crystal; symmetry; system; method; remark; result
wurtzite gallium nitride; -; pair made of an interstitial fluorine atom and an oxygen dopant on a nitrogen site (F_i–O_N), charge 0, Cs symmetry, local vibrational mode: the 3rd highest of 5, mainly a stretch of Ga-F, in a phonon gap; PBEsol at r2SCAN's lattice; its lab check passed, but had no case like this; harmonic wavenumber (72-site cell, one k-point) 432 cm-1
amorphous SiO2 with 4.1 × 10¹⁴ OH groups/cm²; -; "reaction O-H* + O-BF2* → (O)2BF* + HF (later ligand exchange; following O-H* + BF3 → O-BF2* + HF; the grafted B is bonded to one O and one OH of the surface), 1.45 nm² cell"; HSE06-D3(BJ)//r2SCAN+rVV10; one patch of a glass that a learned potential made; "calculated gap of the thin slab with its surface states (before the step) 7.47 eV; highest occupied level of the slab (before the step, relative to vacuum) -9.83 eV; lowest unoccupied level of the slab (before the step, relative to vacuum) -2.36 eV; calculated gap of the thin slab with its surface states (at the transition state) 7.32 eV; calculated gap of the thin slab with its surface states (after the step, with any gaseous product gone) 7.44 eV; highest occupied level of the slab (after the step, with any gaseous product gone, relative to vacuum) -9.06 eV"
Ti at the Σ9 (221)[1-10] symmetric tilt grain boundary in fcc Ir; -; substituting for Ir 2.4 Å from the boundary plane, one solute atom per 0.89 nm²; r²SCAN; this method missed its lab check; segregation energy from a substitutional site in bulk Ir (negative if bound) 0.29 eV
sphalerite (zinc sulfide); -; nitrogen dopant on a sulfur site (N_S), net spin 1 μB at charge 0 and 0 μB at charge -1; DD-r2SCAN; "one vibration describes it poorly; such values missed their lab check"; "effective phonon energy (charge 0, along the 0/-1 configuration coordinate) 11 meV; Huang Rhys factor (charge -1, from the geometry of charge 0) 50; effective phonon energy (charge -1, along the 0/-1 configuration coordinate) 38 meV; emission width at 0 K (electron capture at charge 0) 0.32 eV"
Mo substituting for Ti at the coherent interface of C54 TiSi2(001) with O-terminated α-quartz SiO2(0001); -; most stable site, one solute atom per 0.59 nm², matched at 1:1 surface cells, rotated by 0.1°, SiO2 strained by -2.9% and -3.4%, with a the shortest axis and c the longest; r²SCAN; an idealized interface, with no sites tried inside the SiO2; "shortest Mo-Si distance from the solute 2.53 Å; shortest Mo-Ti distance from the solute 3.14 Å; Bader charge of the Mo solute 0.19 e; Voronoi volume of the Mo solute 14.0 Å³"
gaseous AsBr; -; name: arsenic monobromide; binary-encounter-Bethe (BEB) theory on Hartree-Fock orbitals with an ωB97M-V threshold; this method missed its lab check; peak total electron-impact ionization cross section 8.28 Å²
a-InGaZnO (In:Ga:Zn = 1:3:6); -; "Zn atom (neighbours O at 1.99, 2.00 and 2.03 Å; H at 1.61 Å; nearest metal Zn at 2.89 Å; 1.61 Å from the defect) at an O vacancy holding one H (charge -1; as H on metal; the missing O was bonded to 2 Ga and 2 Zn; nearest metals Zn at 1.8 Å, Zn at 2.2 Å, Ga at 2.7 Å, Ga at 3.1 Å and Ga at 3.4 Å)"; HSE06 on r2SCAN geometries; "such values missed their lab check; a learned potential made the glass; it may ionize in a larger cell; metals trap two of the electrons, and in HSE06 such forms are almost never as stable as charge +1"; "quadrupole coupling C_Q of ⁶⁷Zn 33.7 MHz; field-gradient asymmetry η 0.49"
gas-phase dissociative ionization e⁻ + SeMe(OSiMe3) → Se(OSiMe3) + CH3⁺ + 2 e⁻; -; -; B2GP-PLYP-D3(BJ)//ωB97X-D3(BJ); not checked against measurements; thermochemical threshold energy at 0 K 12.26 eV
β-gallium oxide; -; pair made of a zinc dopant on a gallium site and a sulfur dopant on an oxygen site (Zn_Ga–S_O), charge +3, on the Ga site with 6 O at 1.94 to 2.08 Å and the O site with 4 Ga at 1.87 to 2.07 Å, atom: O with 1 S at 1.59 Å and 1 Ga at 1.93 Å, 1.6 Å from the defect; HSE06 ΔSCF on r2SCAN geometries; such values missed their lab check; "core-level O 1s binding-energy shift (relative to the same site in the perfect crystal) 2.98 eV; core-level O 1s binding-energy shift (relative to the mean over O's sites in the perfect crystal) 2.75 eV"
bare rutile TiO2(110); -; ordered monolayer of the carboxylic acid C12H22O2 (R-COOH → RCOO* + H*, R = undec-10-enyl, H* on a surface anion); BEEF-vdW on rev-vdW-DF2 geometries; "not checked against measurements; sensitive to the slab's thickness; a small difference, which magnifies errors; at one density or more, protons moved, so the layer isn't quite the equation's product"; reaction energy per added molecule (on going from 2.61 to 3.49 per nm², negative if favourable) -1.7 eV
amorphous Ga-Zn oxide (Ga:Zn = 5:1); -; "Zn atom (bonded to 4 O; 2.94 Å from the defect) at an O vacancy holding two H (charge 0; as two H on metals; the missing O was bonded to 3 Ga; nearest metals Ga at 1.7 Å, Ga at 1.9 Å, Ga at 2.0 Å, Ga at 3.2 Å and Zn at 3.2 Å)"; r²SCAN; "such values missed their lab check; a learned potential made the glass; includes a lasting rearrangement of the glass"; "quadrupole coupling C_Q of ⁶⁷Zn -13.3 MHz; field-gradient asymmetry η 0.68"
gas-phase reaction Ti(NiPr2)(OMe)3 → Ti(OMe)3 + NiPr2; -; -; ωB97M-V//PBE0-D3(BJ); "not checked against measurements; unsure, as CCSD(T) disagrees"; Gibbs energy of reaction at 700 K and 1 bar 128 kJ/mol
sinoite (disilicon dinitride oxide); -; cobalt dopant on a silicon site (Co_Si), charge -1, spin 2, about C1 symmetry, nucleus: Si with 1 O at 1.63 Å and 3 N at 1.68 to 1.74 Å, 3.06 Å from the atom with the most spin; HSE; -; "net spin on the atom (in its Voronoi cell) 0.013 electrons; net s spin on the atom (in its PAW sphere) 0.001 electrons; net p spin on the atom (in its PAW sphere) 0.004 electrons; net d spin on the atom (in its PAW sphere) 0.005 electrons"
Si–O bond cleavage in Si(OH)3-OH by F⁻ in aqueous solution; -; 2 further explicit waters, etchant at 1 mol/L, associative path; ωB97M-V/SMD//B3LYP-D4; this method missed its lab check; "Gibbs energy of the reactant complex relative to the separated reactants (25 °C) -2.4 kJ/mol; Gibbs energy of the first transition state relative to the separated reactants (Si-F forms, 25 °C) 18.5 kJ/mol; Gibbs energy of the intermediate relative to the separated reactants (adduct, 25 °C) 11.9 kJ/mol; Gibbs energy of the second transition state relative to the separated reactants (Si-O breaks and H transfer, 25 °C) 62.3 kJ/mol; Gibbs energy of the product complex relative to the separated reactants (25 °C) 11.9 kJ/mol"
sapphire (alumina); -; pair made of an oxygen vacancy and a carbon dopant on an oxygen site (V_O–C_O), net spin 0 μB at charge 0 and 1 μB at charge -1; DD-r2SCAN; "a lower electronic state was found; such values missed their lab check"; "relaxation energy (charge 0, from the geometry of charge -1) 1.45 eV; Huang Rhys factor (charge 0, from the geometry of charge -1) 26; effective phonon energy (charge 0, along the 0/-1 configuration coordinate) 48 meV; relaxation energy (charge -1, from the geometry of charge 0) 1.51 eV; Huang Rhys factor (charge -1, from the geometry of charge 0) 27; effective phonon energy (charge -1, along the 0/-1 configuration coordinate) 47 meV"
W_Ga point defect close to the interface of amorphous Al2O3 on amorphous InGaZnO4; -; 0.6 Å into the amorphous InGaZnO4 from interface 2, at a site bonded to 5 O; HSE; "one site in one model; this method missed its lab check"; isotropic W-183 hyperfine coupling of the atom with the most spin (charge state 0) 144.3 MHz
H loss from adsorbed (CH3)3CNH2 to give CH3C(CH2)(CH3)NH2* and H* on Rh(111) after preadsorption of 1.9 C5H5 per nm²; -; 1.57 nm² cell; r2SCAN+rVV10//rev-vdW-DF2; "the same calculation in rev-vdW-DF2 missed its lab check on clean surfaces' barriers; the slab's lower magnetic state isn't used; the clean surface's cell may differ in width"; energy of the transition state less that on the clean surface, both relative to the gas 0.36 eV
amorphous Ga-Zn oxide (Ga:Zn = 1:2); -; "Zn atom (bonded to 3 O and 1 H; to 4 O without the defect; 1.76 Å from the defect) at an O vacancy with one H 3.9 Å away (charge -1; as H on metal; the missing O was bonded to 1 Ga and 3 Zn; the metals nearest to the vacant site are Zn at 1.5 Å, Zn at 1.6 Å, Zn at 1.8 Å, Zn at 2.0 Å and Zn at 3.3 Å)"; LAK on r2SCAN geometries; "such values missed their lab check; a learned potential made the glass; metals trap two of the electrons, and in HSE06 such forms are almost never as stable as charge +1"; quadrupole coupling C_Q of ⁶⁷Zn -24.0 MHz
In monomer at an A step (square microfacet) on Co(0001); -; -; transition-state theory on r2SCAN+rVV10 with RPBE's prefactor; this method missed its lab check on barriers; rate per path of hopping along the step's foot (25 °C) 6.2e+10 s⁻¹
4H-SiC; P63mc; B on C's site next to Mg on Si's site, in its lowest form at each charge; HSE; "the pair may not be bound; not checked against measurements"; "transition level above the valence band top at a hydrostatic volume change of -1.5% (-2/-3) 3.045 eV; transition level above the valence band top at a hydrostatic volume change of +1.5% (-2/-3) 3.014 eV; transition level above the valence band top at -2% biaxial strain in the (001) plane (-2/-3) 2.899 eV; transition level above the valence band top at +2% biaxial strain in the (001) plane (-2/-3) 2.955 eV; transition level above the valence band top at -1% strain under uniaxial stress along [100] in the most favourable orientation (-2/-3) 2.954 eV; transition level above the valence band top at +1% strain under uniaxial stress along [100] in the most favourable orientation (-2/-3) 2.999 eV"
Pca2₁ ZrO2 with 6.25% Lu on cation sites, compensated by vacancies on 1.56% of O sites; -; (001) film at +2% biaxial strain, one quasi-random Zr30Lu2O63 cell, uniform polarization reversal through the tetragonal structure; HSE06 on r2SCAN+rVV10 geometries; "not checked against measurements; the tetragonal structure is no minimum here, so the path may pass by others"; switching barrier 33.8 meV per formula unit
TiAl (titanium aluminide); P4/mmm; L10 structure, in shear on (111) along [11-2], other stresses relaxed; r²SCAN; "run without spin, though a magnetic state lies lower at the highest stress; past the first instability in r2SCAN"; "stiffness of the softest long-wavelength acoustic wave (at 14% shear strain) 21.0 GPa; stiffness of the softest long-wavelength acoustic wave (at 17.5% shear strain) 12.0 GPa"
[PtCl(OH)5]²⁻ + 2 H⁺ + 2 e⁻ ⇌ [PtCl(OH)3]²⁻ + 2 H2O couple in water; -; -; r2SCAN-D4/SMD//B3LYP-D4 with 12 explicit outer waters; the method's mean absolute error on like measurements is 0.30 V; standard reduction potential vs SHE 0.62 V
bare a-HfO2; -; ligand transfer O* + Htfac → O-H* + tfac* (tfac = trifluoroacetylacetonate), which hands tfac to a top Hf atom (originally bonded to 5 O), 1.19 nm² cell; RPBE//r2SCAN+rVV10; "not checked against measurements; one patch of a glass that a learned potential made"; "adsorption energy before reaction (negative if bound) -0.31 eV; reaction energy (from the separated reactants to the product) -1.42 eV"